{"compound": "Ti3Pt2NiGe3", "space_group": "Imm2", "method": "MACE-MPA-0 (machine-learned potential)", "lowest q = 0 optical phonon frequency ν_opt (minus sign if imaginary) [cm^-1]": 90.85}
{"compound": "AgAu2Pd6", "space_group": "C2/m", "method": "EAM (force field)", "lowest q = 0 optical phonon frequency ν_opt (minus sign if imaginary) [cm^-1]": 60.83}
{"compound": "RuOsP4", "space_group": "P2/m", "method": "SevenNet-0 (machine-learned potential)", "lowest q = 0 optical phonon frequency ν_opt (minus sign if imaginary) [cm^-1]": 76.96}
{"compound": "Sn3Pd2RhY3", "space_group": "P-62m", "method": "PET-OMat-S (machine-learned potential)", "lowest q = 0 optical phonon frequency ν_opt (minus sign if imaginary) [cm^-1]": 96.37}
{"compound": "MnPbTeO6", "space_group": "P312", "method": "MACE-MPA-0 (machine-learned potential)", "remark": "not the ground state", "lowest q = 0 optical phonon frequency ν_opt (minus sign if imaginary) [cm^-1]": 79.64}
{"compound": "Ba2CaAg2S4", "space_group": "C2/m", "method": "MACE-MPA-0 (machine-learned potential)", "lowest q = 0 optical phonon frequency ν_opt (minus sign if imaginary) [cm^-1]": 34.83}
{"compound": "Pt4Rh3Cr2", "space_group": "C2/m", "method": "PBEsol", "remark": "not the ground state", "lowest q = 0 optical phonon frequency ν_opt (minus sign if imaginary) [cm^-1]": 89.43}
{"compound": "Ru6V5Mg", "space_group": "Immm", "method": "PBEsol", "lowest q = 0 optical phonon frequency ν_opt (minus sign if imaginary) [cm^-1]": 95.35}
{"compound": "TiRuPtAl", "space_group": "P4mm", "method": "PET-OMat-S (machine-learned potential)", "lowest q = 0 optical phonon frequency ν_opt (minus sign if imaginary) [cm^-1]": 122.0}
{"compound": "In4GaAs2Sb3", "space_group": "I-4m2", "method": "PET-MAD-S 1.6 (machine-learned potential)", "lowest q = 0 optical phonon frequency ν_opt (minus sign if imaginary) [cm^-1]": 37.32}
{"compound": "Ag2Mg4Ca", "space_group": "P42/mnm", "method": "PBEsol", "lowest q = 0 optical phonon frequency ν_opt (minus sign if imaginary) [cm^-1]": 48.65}
{"compound": "MgZr2N", "space_group": "R3m", "method": "PET-MAD-S 1.6 (machine-learned potential)", "lowest q = 0 optical phonon frequency ν_opt (minus sign if imaginary) [cm^-1]": 118.1}